Calculated properties

When As on O's site in monoclinic ZrO2 (space group P21/c) (on the O site with 3 Zr neighbours at a mean 2.09 Å, net spin 1 μB at charge +2 and 0 μB at charge +1) is calculated with DD-r2SCAN (remark: it has rearranged away from the named sites; one charge is never the lowest (negative U); such barriers missed their lab check, and real ones can be far lower), the E_b,n (classical, CC diagram, q = +2 before capture) is 2.36 eV and the electron capture barrier from Marcus theory (initial charge state +2) is 0.87 eV. When a hafnium–potassium defect pair (Hf_Si–K_i) in alpha-quartz silicon(IV) oxide (charge +1, atom: K with 8 O at 2.42 to 2.98 Å and 3 Si at 2.96 to 3.09 Å, part of the defect) is calculated with r2SCAN ΔSCF (remark: such values missed their lab check, which had only other elements), the K 2p XPS chemical shift vs. interstitial K (q = +1) is -0.11 eV, the initial-state contribution to the K 2p core-level shift relative to interstitial K in charge state +1 is -0.10 eV and the final-state contribution to the K 2p core-level shift relative to interstitial K in charge state +1 is -0.01 eV. When a carbon interstitial (C_i) in Bi3SbTe6 (space group R-3m) (an ordered alloy, with the pure elements as reservoirs) is calculated with rev-vdW-DF2 with HSE06 band edges (remark: a lower state may be missing; not checked against measurements), the defect formation energy E^f for a mid-gap Fermi level is 3.99 eV and the ground-state defect charge for E_F − E_V = E_g/2 is -2 e. We ran r2SCAN molecular dynamics on the As primary knock-on atom (PKA) in aluminium arsenide (AlAs) (space group F-43m) (bonded to 4 Al, 144-atom cell at 0 K, kicked about 3° off [-1-1-1], 3° from pointing at a bonded neighbour, on a line that passes 0.1 Å from the Al atom 2.5 Å ahead, one trajectory after a recoil of 11.9 eV) and found that its PKA displacement at t = 61.25 fs is 1.27 angstrom, its PKA displacement at t = 92.46 fs is 1.12 angstrom, its PKA displacement at t = 136.29 fs is 0.71 angstrom, its PKA displacement at t = 204.46 fs is 0.11 angstrom, its PKA displacement at t = 301.86 fs is 0.40 angstrom and its PKA displacement at t = 452.82 fs is 0.53 angstrom. We ran HSE on W replacing Ga near the interface of an amorphous Al2O3 layer on amorphous InGaZnO4 (0.6 Å into the amorphous InGaZnO4 from interface 2, at a site bonded to 5 O) (remark: one site in one model) and found that its total spin magnetic moment (q = +1) is 0.00 μB, its shortest bond distance from the W atom, to a neighbouring O, charge state +1 is 1.774 angstrom and its IAO charge on the tungsten atom (q = +1) is 1.69 e. We ran r2SCAN-D4/SMD//B3LYP-D4 with no outer waters and a literature proton hydration energy on the dissociation of [Ce(C4H4O6)(H2O)6]²⁺ into [Ce(C4H4O6)(OH)(H2O)4]⁺, H2O and H⁺ in water (ligand, in any protonation state: L-tartrate) (remark: the same calculation in ωB97M-V/SMD missed its lab check; the method's mean absolute error on like measurements is 4.0 log units) and found that its acidity constant pK_a at 25 °C is -1.1. When SiCl4 on Me-amd-precovered Ni/Si-terminated NiSi(111) (1.9 Me-amd/nm²) (1.54 nm² cell, Me-amd: N,N'-dimethylacetamidinate) is calculated with optB88-vdW//rev-vdW-DF2 (remark: the same calculation in rev-vdW-DF2 missed its lab check on clean surfaces; the search may have missed a lower arrangement of the layer; the clean surface's cell may differ in width), the coverage-induced change in adsorption energy from the clean surface (positive if weaker) is -0.20 eV. We ran r2SCAN+rVV10//rev-vdW-DF2 on the elementary step RuF5* → RuF4* + F* on C2H5-covered Ru(0001) with 4.9 preadsorbed C2H5 per nm² (1.02 nm² cell) (remark: the same calculation in rev-vdW-DF2 missed its lab check on clean surfaces' barriers; the layer rearranges into a higher form than its reference, and a lower one may exist; the layer has a lower arrangement that the search missed; the search may have missed a lower arrangement of the layer; further bonds break past the saddle) and found that its activation energy from the adsorbed reactant is 0.42 eV. We ran r2SCAN + Landauer transport on the (21-34) twin boundary of TaN with the WC structure (remark: this method missed its lab check on pure metals' clean boundaries; a lower structure may exist; sensitive to the cell, as the crystal has few channels) and found that its area-specific resistance is 122 fΩ m², its R̄ is 77.5 % and its area-normalised Landauer conductance, G/A is 0.006338 ×10¹⁵ S/m². When the gas-phase protolysis Ir(CH2CHCHCH2)Cp + N2H4 → Ir(CH2CHCHCH2)(NH2NH) + CpH is calculated with ωB97M-V//ωB97X-D3(BJ), the Eckart κ(T) for the highest transition state at T = 100 °C is 1, the Eckart κ(T) for the highest transition state at T = 200 °C is 1, the Eckart κ(T) for the highest transition state at T = 300 °C is 1 and the Eckart κ(T) for the highest transition state at T = 400 °C is 1. When gaseous FeCpEt(CO) (name: carbonyl(cyclopentadienyl)(ethyl)iron) is calculated with binary-encounter-Bethe (BEB) theory on G0W0 levels//ωB97X-D3(BJ) (remark: not checked against measurements; a ground state's spin is unsure), the maximum of the total ionization cross section σ_ion(E) for electron collisions is 25.5 Å² and the electron kinetic energy at the ionisation cross-section peak (E_peak) is 82 eV. When adsorbed Mn cluster of size n = 4 on Ti(0001) (unreacted with the surface) is calculated with GGA-PBEsol (remark: the same calculation in r2SCAN+rVV10 missed its lab check; includes a change of the slab's own moment; rests on an intact structure that is metastable against reacting with the surface; the program warned about an electronic state; the slab's magnetism may be an artefact; its magnetic state differs between methods), the energy of the heaped or upright form relative to the flat-lying form is 1.33 eV. We ran r²SCAN on a niobium dopant on a zinc site (Nb_Zn) in ordered Mg0.5Zn0.5O (space group Pmc21) (an ordered alloy) and found that its shortest Nb–O bond length, q = +3 is 1.87 angstrom, its niobium displacement from the lattice site in the +3 charge state is 0.08 angstrom, its shortest Nb–O bond length, q = +2 is 1.92 angstrom, its niobium displacement from the lattice site in the +2 charge state is 0.22 angstrom, its shortest Nb–O bond length, q = +1 is 2.02 angstrom and its niobium displacement from the lattice site in the +1 charge state is 0.31 angstrom. When a C atom (bonded to 1 H at 1.09 Å and 3 Si at 1.85 to 1.88 Å; bonded to the added H; 2.2 Å into the 4H-SiC from the interface) at a Si vacancy with added 2 H (charge -1; spin moment 1 μB; 2.1 Å into the 4H-SiC from the interface) in a stack of 4H-SiC(11-20) with an overlayer of SiO2 is calculated with PBEsol ΔSCF on HSE06 geometries (remark: atoms' shifts narrowly missed their lab check; one small model of the interface), the initial-state contribution to the C 1s core-level shift relative to the mean line position inside defect-free 4H-SiC is -0.83 eV and the final-state shift ΔE_final(C 1s) vs. the mean line inside defect-free 4H-SiC is 0.31 eV. When gaseous Rh(acac)(CO) (name: (acetylacetonato)(carbonyl)rhodium) is calculated with binary-encounter-Bethe (BEB) theory on G0W0 levels//ωB97X-D3(BJ) (remark: not checked against measurements), the σ_ion (total, electron impact, 8 eV) is 0.0487 Å², the σ_ion (total, electron impact, 10 eV) is 0.962 Å², the σ_ion (total, electron impact, 12 eV) is 2.31 Å², the σ_ion (total, electron impact, 15 eV) is 4.66 Å², the σ_ion (total, electron impact, 20 eV) is 9.91 Å² and the σ_ion (total, electron impact, 30 eV) is 17.6 Å². When a gain peak (mostly the Si-H stretch of SiH bonded to three Si) in the infrared difference spectrum (after less before, reacting groups only, field normal to the surface, 20 cm-1 line width) of the step BCl3(g) → BCl2* + Cl* (at two bonded surface atoms (bare Si and bare Si)) on otherwise hydrogen-covered silicon (110) face (1.3 nm² cell) is calculated with r2SCAN+rVV10 (remark: not checked against measurements; the product may have lower forms), the IR intensity gained per cell (single-line equivalent at equal height) is 14 km/mol.